CaS3 [Aea2], -2.25% biaxial strain in the (001) plane | vdW-DF2 | average volume per atom: 23.5 A^3/atom
Zr₂TiHfO₈ [C222], same cell size and shape as Zr₂TiGeO₈ | hybrid DFT (HSE06) | calculated lowest direct bandgap: 4.810 eV
titanium triselenide [P2₁/m], [010]–[100] shear strain: +3.6% | rVV10 | lowest Γ-point phonon frequency excluding acoustic modes (imaginary reported as negative): 39.54 cm^-1
Ca₂Ag [I4/mcm] | DFT (LDA) | calculated band gap: 0.00 eV
BaO₃ [Aea2], P = 7.5 GPa | optB88-vdW | calculated lowest direct bandgap: 2.421 eV
Ag₃AuInSn [P3m1] | DFT (PBEsol) | lowest Γ-point phonon frequency excluding acoustic modes (imaginary reported as negative): 34.00 cm^-1
Ba4Te3S [Pm-3m] | B1WC (remark: doubtful: it includes the strain energy of another functional's geometry) | mixing enthalpy with respect to Fm-3m BaTe and Fm-3m BaS: 63.19 meV/atom
ordered In₀.₂Al₀.₈N [I-4] | DFT (PBEsol) (remark: doubtful) | hole effective mass (harmonic mean over directions): 0.607 m0
Ti5SnIn2O2 [I4/mmm] | DFT (PBEsol) | ΔE_f: -1.06 eV atom⁻¹
Li₂Tl₂STe₃ [C2] | GW (G0W0@r2SCAN) | calculated lowest direct bandgap: 1.535 eV
MgCd₂ZnSe₄ [R3m] | MACE-MPA-0 (machine-learned potential) | average volume per atom: 27.8 A^3/atom
Zn₂GeSiN₄ [I-4] | DFT (PBEsol) | static dielectric constant: 10.0
SrBrCl [P4/nmm], 1 + 1 superlattice | DFT (PBEsol) | directionally averaged lattice thermal conductivity κ_L at 300 K: 1.575 W/m-K | lattice thermal conductivity κ_⊥ (normal to c) at 300 K: 1.647 W/m-K | lattice thermal conductivity κ_L along c at 300 K: 1.430 W/m-K | mean phonon thermal conductivity κ_ph at 300 K, excluding phonon-isotope scattering: 1.579 W/m-K
Mg₂YSi₂ [P4/mmm], biaxially strained by -0.8% in the (001) plane | DFT (PBEsol) (remark: without LO-TO splitting) | highest Γ-point phonon frequency: 481 cm^-1
LaPtGe₂Al [I4mm] | hybrid DFT (HSE06) | ΔE_f: -0.91 eV atom⁻¹
NaGaSi [P6₃/mmc] | DFT (r2SCAN) | conduction-band effective mass: 0.41 m0